Within r²SCAN+rVV10, a (100) slab of CrCuAl (P4/nmm) (film thickness 8.8 Å) is found to have a density of states N(E) averaged over approximately E$_F$ ± 0.2 eV of 0.566 states/eV per atom.

Within DFT-LDA, Sr2Pd2Ag (P4/mbm) (remark: doubtful) is found to have a density of states N(E) averaged over approximately E$_F$ ± 0.2 eV of 0.499 states/eV per atom.

A (11$\bar{2}$0) slab of CaNiSi$_2$ (P6$_3$/mmc) (film thickness 7.7 Å) was studied in HISS, where its density of states N(E) averaged over approximately E$_F$ ± 0.2 eV equals 0.270 states/eV per atom.

Within r2SCAN meta-GGA, the (110) surface of UAs (Pm-3m) (12.2 Å film) is found to have a density of states N(E) averaged over approximately E$_F$ ± 0.2 eV of 0.716 states/eV per atom, a spin polarisation of the electronic states near the Fermi level of 76.00 % and a maximum atom-resolved spin moment of 2.809 μ_B.

Within r²SCAN-L, BaAg2GaGe (P4/nmm) (remark: doubtful) is found to have a density of states N(E) averaged over approximately E$_F$ ± 0.2 eV of 0.512 states/eV per atom.

Within r²SCAN+SOC, the (101) surface of YCuBi2 (P4/nmm) (8.1 Å film) is found to have a density of states N(E) averaged over approximately E$_F$ ± 0.2 eV of 0.212 states/eV per atom.

Within MS-B86bl, CuZrP$_2$ (P4/nmm) is found to have a density of states N(E) averaged over approximately E$_F$ ± 0.2 eV of 0.319 states/eV per atom.

Within TASK, NbPd (P4/mmm) is found to have a density of states N(E) averaged over approximately E$_F$ ± 0.2 eV of 0.772 states/eV per atom and a mean magnitude of the group velocity on the Fermi surface of 5.391 10⁵ m/s.

Within DFT (PBEsol), a (001)-cut slab of silver iron oxide (roughly 10 angstroms thick, using the ordered phase's crystallographic axes) is found to have a density of states N(E) averaged over approximately E$_F$ ± 0.2 eV of 0.387 states/eV per atom, a spin polarisation of the electronic states near the Fermi level of -73.30 % and a maximum atom-resolved spin moment of 2.449 μ_B.

Within r2SCAN meta-GGA, Ti$_3$Fe$_2$Ga (P4/mmm) is found to have a density of states N(E) averaged over approximately E$_F$ ± 0.2 eV of 0.542 states/eV per atom.

A (0001) slab of Ag$_2$Cu$_3$ (R$\bar{3}$m) (film thickness 10.7 Å) was studied in r²SCAN+SOC, where its density of states N(E) averaged over approximately E$_F$ ± 0.2 eV equals 0.280 states/eV per atom.

PtAu$_4$ (I4/m) was studied in r2SCAN meta-GGA, where its density of states N(E) averaged over approximately E$_F$ ± 0.2 eV equals 0.308 states/eV per atom.

Within r²SCAN+rVV10, the (110) surface of MgPtPdGe (F-43m) (8.8 Å film) is found to have a density of states N(E) averaged over approximately E$_F$ ± 0.2 eV of 0.422 states/eV per atom.

Within r²SCAN+rVV10, a (110) slab of SnTe$_3$ (P4/mmm) (film thickness 15.7 Å) (remark: doubtful) is found to have a density of states N(E) averaged over approximately E$_F$ ± 0.2 eV of 0.347 states/eV per atom.

TmPtP (P-6m2) was studied in DFT-LDA, where its density of states N(E) averaged over approximately E$_F$ ± 0.2 eV equals 5.546 states/eV per atom, its mean magnitude of the group velocity on the Fermi surface equals 0.500 10⁵ m/s, its spin polarisation of the electronic states near the Fermi level equals -92.05 % and its maximum atom-resolved spin moment equals 1.361 μ_B.

Within r2SCAN meta-GGA, the (110) surface of Y2IrNi (Fm-3m) (9.5 Å film) is found to have a density of states N(E) averaged over approximately E$_F$ ± 0.2 eV of 0.588 states/eV per atom.